First-principles data

Crystal & System & Theory & Remark & Result \\
\hline
a free-standing (100) film of 6 cation layers cut from monoclinic (P21/c) ZrO2 & with 3 H2O taken up on each face per 28 Å² cell & r2SCAN+rVV10 & not checked against measurements & mean bond length of O bound to 4 cations (at the surface) 2.19 Å; mean Bader charge of O bound to 4 cations (at the surface) -1.36 e; mean bond length of OH bound to 1 cation (at the surface) 2.04 Å; mean Bader charge of OH bound to 1 cation (at the surface) -0.66 e; mean bond length of OH bound to 2 cations (at the surface) 2.15 Å; mean Bader charge of OH bound to 2 cations (at the surface) -0.68 e \\
a free-standing (100) film of 6 cation layers cut from polar orthorhombic (Pca21) Hf0.5Zr0.5O2 & polar axis c, Hf and Zr in alternate planes, with 2 NH3 taken up on each face per 26 Å² cell & r2SCAN+rVV10 & not checked against measurements & mean bond length of O bound to 4 cations (at the polarization's positive face) 2.25 Å; mean Bader charge of O bound to 4 cations (at the polarization's positive face) -1.35 e \\
free-standing (010) slab of polar orthorhombic (Pca21) HfO2 with 6 cation layers & polar axis c, with 1 × (O replaced by NH) on each face per 26 Å² cell & r2SCAN+rVV10 & not checked against measurements & mean bond length of O bound to 4 cations (at the surface) 2.18 Å; mean Bader charge of O bound to 4 cations (at the surface) -1.35 e \\
a free-standing (001) film of 6 cation layers cut from β (C2/m) Ga2O3 & indexed on a 12.2 × 3.0 × 5.8 Å cell, 2×1 cell, with 1 × (3 O replaced by 2 N) on each face per 37 Å² cell & r2SCAN+rVV10 & not checked against measurements & mean bond length of O bound to 4 cations (at the surface) 2.05 Å; mean Bader charge of O bound to 4 cations (at the surface) -1.30 e \\
freestanding (110)-oriented film of rocksalt MgO (Fm-3m, 3 cation layers thick) & bare & r2SCAN+rVV10 & not checked against measurements & mean bond length of O bound to 4 cations (at the surface) 2.08 Å; mean Bader charge of O bound to 4 cations (at the surface) -1.64 e \\
unsupported w-ZnO(0001) film (P6_3mc, 4 cation layers) & 2×2 cell, with 2 × (OH⁻ added on the positive face and H⁺ added on the negative face) per 36 Å² cell & r2SCAN+rVV10 & not checked against measurements & mean bond length of O bound to 4 cations (at the polarization's positive face) 1.98 Å; mean Bader charge of O bound to 4 cations (at the polarization's positive face) -1.26 e; mean bond length of OH bound to 3 cations (at the polarization's positive face) 2.17 Å; mean Bader charge of OH bound to 3 cations (at the polarization's positive face) -0.70 e \\
free-standing α-Al2O3(01-12) slab (corundum, R-3c) with 8 cation layers & indexed on a 4.8 × 4.8 × 13.0 Å cell, with 1 × (O replaced by 2 F) on each face per 24 Å² cell & r2SCAN+rVV10 & not checked against measurements & mean bond length of O bound to 4 cations (at the surface) 1.92 Å; mean Bader charge of O bound to 4 cations (at the surface) -1.67 e \\